Simulation summary

monoclinic HfO2, Os(Hf), total magnetic moment 1 μB for q = -1 and 0 μB for q = -2 by DD-r2SCAN (remark: such values missed their lab check) => vertical optical emission energy, conduction band to defect, charge -1 before capture 0.42 eV, vertical optical ionization energy, electron to the conduction band, initial charge state -2 2.62 eV